Simulation summary

- amorphous ternary oxide containing gallium and zinc in a mole ratio of 2 to 1, H atom (neighbours Ga at 1.56 Å (which has 3 O); nearest O at 2.60 and 2.62 Å) at an O vacancy holding one H (charge -1; as H on metal; the missing O was bonded to 3 Ga; nearest metals Ga at 1.2 Å, Ga at 1.8 Å, Ga at 2.8 Å, Ga at 2.9 Å and Zn at 3.5 Å): HSE06 on r2SCAN geometries (remark: such values missed their lab check, which had only other elements; a learned potential made the glass; metals trap two of the electrons) ²H C_Q 0.079 MHz, quadrupole asymmetry parameter η 0.02